First-principles data

With r²SCAN+D4, we obtain for the (11-20) Li4AgCuSb2 surface (R3m, #160) (film 6.9 angstroms in thickness) a γ_surf of 0.66 J m⁻².

With PBEsol, we obtain for the (10-10) Ga2InN3 surface (P-3m1, #164) (film 8.0 angstroms in thickness) a γ_surf of 2.17 J m⁻².

Calculations on the (11-20) Mg2SSe surface (R-3m, #166) (film 3.8 angstroms in thickness) with MACE-MPA-0 (machine-learned potential) yield a γ_surf of 0.49 J m⁻².

Calculations on the (010) ZrTi5N6 surface (C2/m, #12) (film 13.7 angstroms in thickness) with LDA (remark: doubtful: it includes the strain energy of another functional's geometry) yield a γ_surf of 3.20 J m⁻².